DFT results

- a-SiCN:H with 39 at.% H (modeled as Si36N22C28H54), reaction Si-H + H2S → Si-SH + H2 of one molecule with one Si-H bond, at one 1.49 Å bond picked for a low transition state, with the attacked Si bonded to 1 H, 2 N and 1 C, and the leaving H to 1 Si, in the product: r2SCAN+rVV10 (remark: the glass is a bond-switching model) distance of the molecule's sulfur atom from the attacked silicon atom 2.20 angstrom